Calculated properties

At the r2SCAN+rVV10 level, Y5Ag2Bi (I4/mcm, tetragonal) shows a magnetic moment of 0.00 μB per atom.
At the HSE06 level, Cd3BeTe4 (P-43m, cubic) shows a magnetic moment of 0.00 μB per atom.